DFT results

compound & symmetry & functional & result \\
\hline
SrMgPd$_{2}$ & R$\bar{3}$m & PET-MAD-S 1.6 (machine-learned potential) & shear modulus (Hill average) 25.22 GPa; Young's modulus (Hill average) 64.56 GPa; elastic constant C11 97.72 GPa; elastic constant C12 38.86 GPa; elastic constant C13 25.00 GPa; elastic constant C33 74.36 GPa \\
AlNbO$_{4}$ & P2/c & MACE-MPA-0+D3(BJ) (machine-learned potential) & shear modulus (Hill average) 80.41 GPa; Young's modulus (Hill average) 211.4 GPa; Poisson's ratio (Hill average) 0.315; longitudinal speed of sound in a polycrystal 7.750 km/s; transverse speed of sound in a polycrystal 4.029 km/s; elastic Debye temperature 617.5 K \\
Ti5SbP2 & I4/mcm & PET-MAD-S 1.6 (machine-learned potential) & shear modulus (Hill average) 79.81 GPa; Young's modulus (Hill average) 195.9 GPa; elastic constant C11 245.7 GPa; elastic constant C12 64.62 GPa; elastic constant C13 67.30 GPa; elastic constant C33 193.5 GPa \\
PdAuCu$_{3}$ & C2/c & SevenNet-l3i5 (machine-learned potential) & shear modulus (Hill average) 40.02 GPa; Young's modulus (Hill average) 110.4 GPa; Poisson's ratio (Hill average) 0.379; longitudinal speed of sound in a polycrystal 4.160 km/s; transverse speed of sound in a polycrystal 1.835 km/s; elastic Debye temperature 257.1 K \\
Na4Se3S & P3m1 & SevenNet-0 (machine-learned potential) & shear modulus (Hill average) 8.39 GPa; Young's modulus (Hill average) 22.17 GPa; highest zone-centre vibration of the computed cell 363.4 cm⁻¹; energy of mixing from NaSe and NaS in the P63/mmc structure 1.068 meV/atom; Poisson's ratio (Hill average) 0.321; longitudinal speed of sound in a polycrystal 3.276 km/s \\
Ba$_{3}$In$_{2}$As$_{4}$ & C2/m & SevenNet-0 (machine-learned potential) & shear modulus (Hill average) 7.94 GPa; Young's modulus (Hill average) 21.62 GPa; Poisson's ratio (Hill average) 0.362; longitudinal speed of sound in a polycrystal 2.612 km/s; transverse speed of sound in a polycrystal 1.216 km/s; elastic Debye temperature 128.0 K \\
Cr$_{5}$MoGe$_{2}$ & P$\bar{4}$m2 & SevenNet-l3i5 (machine-learned potential) & shear modulus (Hill average) 69.43 GPa; Young's modulus (Hill average) 189.0 GPa; highest zone-centre vibration of the computed cell 315.4 cm⁻¹; energy of mixing from Cr3Ge and Mo3Ge in the Pm-3n structure 32.7 meV/atom; Poisson's ratio (Hill average) 0.361; longitudinal speed of sound in a polycrystal 6.213 km/s \\
V$_{3}$C & Cmcm & PET-MAD-S 1.6 (machine-learned potential) & shear modulus (Hill average) 108.1 GPa; Young's modulus (Hill average) 278.3 GPa; Poisson's ratio (Hill average) 0.287; longitudinal speed of sound in a polycrystal 7.522 km/s; transverse speed of sound in a polycrystal 4.111 km/s; elastic Debye temperature 619.5 K \\